Simulation summary

r2SCAN+rVV10 run on AlGaS2Se monolayer (α-In2Se3 type, S-Al-Se-Ga-S bottom to top), AbCaB phase, octahedral–octahedral, middle anion central, in-plane lattice held at the polar value, zero at the polar form with the fourfold cation beneath (remark: not checked against measurements) finished: total energy minus that of the polar structure = 55.97 meV per 5-atom cell
r2SCAN+rVV10 run on α-In2Se3-type monolayer of Al2S2Se (S-Al-Se-Al-S from the bottom), in a form that is polar, but stacked as AbBaC, on its own relaxed lattice (remark: not checked against measurements) finished: total energy minus that of the polar structure = -9.93 meV per 5-atom cell
HSE06 on r2SCAN+rVV10 geometries run on α-In2Se3-type monolayer of Ga2S2Se (S-Ga-Se-Ga-S from the bottom), AbCaB stacking with sixfold metals and central anion centred, polar-form lattice (remark: not checked against measurements) finished: total energy minus that of the polar structure = 360.53 meV per 5-atom cell
r2SCAN+rVV10 run on an α-In2Se3-type monolayer of In2SSe2 (Se-In-S-In-Se from the bottom), in a form with sixfold metals and the middle anion centred (AbCaB), on its own relaxed lattice (remark: not checked against measurements) finished: total energy minus that of the polar structure = 118.18 meV per 5-atom cell
r²SCAN run on AlInSeTe2 monolayer (α-In2Se3 type, Te-Al-Se-In-Te bottom to top), polar AbBaC arrangement at its own equilibrium lattice, where the polar form has its tetrahedrally coordinated metal below (remark: not checked against measurements) finished: total energy minus that of the polar structure = 9.88 meV per 5-atom cell
r²SCAN run on α-In2Se3-type monolayer of Ga2SSe2 (Se-Ga-S-Ga-Se from the bottom), in a form with both metals fourfold, on the polar form's lattice (remark: not checked against measurements) finished: total energy minus that of the polar structure = -3.70 meV per 5-atom cell
LDA run on α-In2Se3-type monolayer of Al2Se2Te (Se-Al-Te-Al-Se from the bottom), in a form that is polar, but stacked as AbBaC, on its own relaxed lattice (remark: not checked against measurements; the gap closes away from the polar form, so it's sensitive to the k-mesh) finished: total energy minus that of the polar structure = -11.76 meV per 5-atom cell
LDA run on monolayer Al2Te3 in the α-In2Se3 structure, in a form that is polar, but stacked as AbBaC, on its own relaxed lattice (remark: not checked against measurements; the gap closes away from the polar form, so it's sensitive to the k-mesh) finished: total energy minus that of the polar structure = 7.10 meV per 5-atom cell
GGA-PBEsol run on single-layer α-In2Se3-structured In2S2Se with atomic planes S/In/S/In/Se from the bottom up, AbCaB phase, octahedral–octahedral, middle anion central, in-plane lattice held at the polar value, zero at the polar form with the fourfold cation beneath (remark: not checked against measurements) finished: total energy minus that of the polar structure = 86.33 meV per 5-atom cell
r²SCAN run on single-layer α-In2Se3-structured Al2SeTe2 with atomic planes Se/Al/Te/Al/Te from the bottom up, reversed state with the fourfold cation uppermost, in-plane lattice held at the polar value, polar state having the fourfold cation beneath (remark: not checked against measurements) finished: total energy minus that of the polar structure = 78.00 meV per 5-atom cell, voltage of the top-side vacuum with respect to the bottom-side vacuum = 1.770 V
LDA run on α-In2Se3-type monolayer of In2SeTe2 (Te-In-Se-In-Te from the bottom), AbCaB stacking with sixfold metals and central anion centred, polar-form lattice (remark: not checked against measurements; the gap closes away from the polar form, so it's sensitive to the k-mesh) finished: total energy minus that of the polar structure = 265.99 meV per 5-atom cell
r²SCAN run on an α-In2Se3-type monolayer of In2Se3, in a form with sixfold metals and the middle anion off-centre, on the polar form's lattice (remark: not checked against measurements) finished: total energy minus that of the polar structure = 53.05 meV per 5-atom cell
r2SCAN+rVV10 run on AlGaSSe2 monolayer (α-In2Se3 type, Se-Al-S-Ga-Se bottom to top), the polar form is the one with its fourfold metal below, lowest form kept from a search in a 2×1 cell, on the polar form's lattice, space group P3m1 (remark: not checked against measurements; the polar form has no barrier to reversal; only roughly relaxed, and may have returned to the polar or another known form) finished: total energy minus that of the polar structure = -291.00 meV per 5-atom cell, absolute potential difference between the vacua on its two sides = 1.95 V, thickness d (outermost atomic plane to outermost atomic plane) = 6.02 Å